hexagonal PbHgEu [P6_3mc], (10-10) surface, 17.2 Å film; r2SCAN meta-GGA (remark: doubtful: the average over energy may be far from the value at the Fermi level itself, and can even change the other way); electronic density of states near the Fermi level (within about 0.2 eV): 1.121 states/eV per atom; spin polarization P close to the Fermi level: 81.05 %
cubic Pd2P [Fm-3m], (111) surface, 13.0 Å film; BEEF-vdW (remark: doubtful); electronic density of states near the Fermi level (within about 0.2 eV): 0.653 states/eV per atom
monoclinic Au2NiLa2 [C2/m]; r2SCAN+rVV10; electronic density of states near the Fermi level (within about 0.2 eV): 0.567 states/eV per atom
HoTl3 [Pm-3m], (111) surface, 5.4 Å film; GGA-PBEsol (remark: doubtful); electronic density of states near the Fermi level (within about 0.2 eV): 2.369 states/eV per atom; spin polarization P close to the Fermi level: -70.99 %
rhombohedral PuCaO4 [R-3m]; GGA-PBEsol (remark: doubtful); electronic density of states near the Fermi level (within about 0.2 eV): 0.855 states/eV per atom; spin polarization P close to the Fermi level: 100 %
tetragonal VO [P4/nmm]; WC; electronic density of states near the Fermi level (within about 0.2 eV): 0.759 states/eV per atom; ⟨vF⟩: 3.385 10⁵ m/s
Ca2CuO3 [Immm], (100) surface, 4.8 Å film; HSEsol; electronic density of states near the Fermi level (within about 0.2 eV): 0.253 states/eV per atom
tetragonal GaTi3N [P4/mbm], (100) surface, 8.5 Å film; HSE06 hybrid DFT; electronic density of states near the Fermi level (within about 0.2 eV): 0.564 states/eV per atom